Ba<sub>3</sub>IrO<sub>7</sub> (space group P4/mbm); r²SCAN; sizes of spin moments (with spin-orbit coupling, Ir) 0.40 μB; net spin moment (with spin-orbit coupling) 0.93 μB per formula unit
Cs<sub>3</sub>PaSn<sub>2</sub>Te<sub>6</sub> (space group C2/m); r2SCAN+rVV10; electrons per atom (filled shells, Cs 5p) 6.0; band centre from the valence band top (filled shells, Cs 5p) -9.05 eV; electrons per atom (filled shells, Pa 6d) 2.9; electrons per atom (filled shells, Pa 5f) 1.7; band centre from the valence band top (filled shells, Pa 5f) -1.04 eV; electrons per atom (filled shells, Sn 5s) 1.9